| Compound | Space group | Functional | Result |
|---|---|---|---|
| ordered PdGe0.75Si0.25 | Pm | r2SCAN meta-GGA | maximum ρλ over the transport axes 20.0 ×10⁻¹⁶ Ω m² |
| Ti5BSb3 | P63/mcm | r2SCAN meta-GGA | R(450 nm) 46 %; R(550 nm) 48 %; R(633 nm) 51 %; R(650 nm) 51 % |
| K2Zn2TeO6 | C2/m | HSE06 hybrid DFT | computed minimum direct band gap 4.11 eV; computed band gap in the presence of spin-orbit coupling 4.03 eV; computed Eg^dir (with SOC) 4.11 eV |
| Na2MgMnF6 | P21/c | HSE06 hybrid DFT | computed minimum direct band gap 5.31 eV |